First-principles data

crystal	functional	ΔEf referenced to the atom in the Si crystal and the host at the same charge q [eV]
H hopping along Si⁰-Si²⁺-O at a thick Si(001)/SiO2 interface, model H (entry 20: Si-Si 2.41 Å, Si-O-Si 140°) with charge +1	r²SCAN (CP2K, relaxed)	-1.24